Calculated properties

Pr3IrO7 in Cmcm; r2SCAN; electrons per atom (filled shells, Pr 5d): 1.2; band centre from the valence band top (filled shells, Pr 5d): -3.34 eV; electrons per atom (filled shells, Ir 5d): 6.3; band centre from the valence band top (filled shells, Ir 5d): -4.37 eV; electrons per atom (filled shells, O 2p): 4.9; band centre from the valence band top (filled shells, O 2p): -3.08 eV
Ti2Ni2Ga in P4/mbm; r2SCAN; reflectance (450 nm): 58 %; reflectance (550 nm): 57 %; reflectance (633 nm): 59 %; reflectance (650 nm): 58 %
orthorhombic Ti2PdPt3 in #65; r2SCAN; nearest neighbours (Ti–Pt): 2.72 Å; nearest neighbours (Pd–Pt): 2.76 Å
rhombohedral Cs2HfTe3O12 in #166; r2SCAN; nearest neighbours (Te–O): 1.87 Å; nearest neighbours (Hf–O): 2.06 Å; nearest neighbours (Cs–O): 3.18 Å
orthorhombic Ag14InGa in #38; r2SCAN; states at the Fermi level per eV per atom of its element (Ag 4d): 0.044; states at the Fermi level per eV per atom of its element (In 5s): 0.13; states at the Fermi level per eV per atom of its element (In 5p): 0.43; states at the Fermi level per eV per atom of its element (Ga 4s): 0.14; states at the Fermi level per eV per atom of its element (Ga 4p): 0.50
orthorhombic Te3Se in #65; r²SCAN+rVV10; energy of formation: 0.09 eV per atom
orthorhombic Sr2CuTeS5 in #36; r2SCAN; density: 4.16 g/cm³
orthorhombic CaMg2Se3 in #71; r2SCAN; calculated band gap: 2.94 eV
Ta5Mo3 in P2/m; r2SCAN; states at the Fermi level per eV per atom of its element (Ta 5d): 0.70; states at the Fermi level per eV per atom of its element (Mo 4d): 0.57
monoclinic RbPaVO5 in #15; r2SCAN; nearest neighbours (V–O): 1.78 Å; nearest neighbours (Pa–O): 2.12 Å; nearest neighbours (Rb–O): 2.71 Å
InSb2Se in P21/m; r²SCAN+rVV10; shear modulus: 17.9 GPa; Young's modulus: 45.3 GPa; Poisson ratio: 0.27; density: 6.36 g/cm³; hydrostatic bulk modulus: 27.6 GPa; universal anisotropy index: 2.8
tetragonal zinc indium telluride in #121; r²SCAN+rVV10; electron mass (in the ab plane): 0.20 m_e; electron mass (along c): 0.22 m_e
tetragonal LaRhPdSn2 in #129; r2SCAN; colour CIELAB (L*): 77; colour CIELAB (a*): -1; colour CIELAB (b*): 11; colour CIELAB (C*): 11
Zr4CoAu in P4/mmm; r2SCAN; sizes of spin moments (with spin-orbit coupling, Co): 1.54 μB
monoclinic Ta4CTe5 in #12; r2SCAN; calculated band gap: 0.00 eV
URe2 in Cmcm; r2SCAN; bulk modulus: 193 GPa
Sr2TiSnO6 in Fm-3m; r2SCAN; energy above hull: 16 meV/atom; cohesive energy: 5.81 eV/atom; density: 5.75 g/cm³; formation energy with spin-orbit coupling: -2.949 eV/atom
tetragonal VNi12Cu3 in #123; r2SCAN; site moments (V): -0.21 μB
tetragonal BaSn2P2 in #105; r²SCAN+rVV10; mean electron mass: 0.42 electron masses
tetragonal Pd2RhO6 in #136; HSE06; calculated least direct gap: 0.48 eV
rhombohedral K3USb3Se8 in #166; r²SCAN+rVV10; band centre from the valence band top (filled shells, Sb 5s): -8.28 eV; electrons per atom (filled shells, Sb 5p): 2.3; electrons per atom (filled shells, Se 4p): 4.7; band centre from the valence band top (filled shells, Se 4p): -2.50 eV
hexagonal BaIn2 in #194; r2SCAN; shear modulus: 25.2 GPa; Young's modulus: 60.4 GPa; Poisson ratio: 0.20; density: 6.12 g/cm³; hydrostatic bulk modulus: 32.4 GPa; universal anisotropy index: 0.61
rhombohedral Zn2(BO3)Cl in #167; HSE06; calculated least direct gap: 5.60 eV; calculated band gap with spin-orbit coupling: 5.43 eV
hexagonal Sr2CaZn6 in #191; r2SCAN; absorption of a small sphere in water (400 to 700 nm): 43 μm²/μm³; absorption of a small sphere in water (700 to 1350 nm): 4.5 μm²/μm³